Computed values

Compound & Space group & System & Theory & Thermopower at 300 K for electron doping of 10²⁰ cm⁻³ within the constant scattering time approximation [μV/K] & p-type Seebeck coefficient S (CRTA, p = 10²⁰ cm⁻³, T = 300 K) [μV/K] \\
\hline
Ge$_2$MoN$_4$ & P$\bar{6}$m2 & temperature: 300, doping: 20 & a constant relaxation time in r2SCAN with spin-orbit coupling & -124 & 152 \\
Fe$_3$Al$_2$Si$_3$ & P$\bar{1}$ & temperature: 300, doping: 20 & a constant relaxation time in r2SCAN & -330 & 161 \\
HfAl$_4$C$_4$ & P6$_3$mc & temperature: 300, doping: 20 & a constant relaxation time in r2SCAN with spin-orbit coupling & -198 & 241 \\
TaNb3Fe4Ru4Al4 & P-43m & temperature: 300, doping: 20 & a constant relaxation time in r2SCAN with spin-orbit coupling & -76 & 154 \\
TaNb$_2$N$_3$ & P$\bar{6}$m2 & temperature: 300, doping: 20 & a constant relaxation time in r2SCAN with spin-orbit coupling & -1 & 35 \\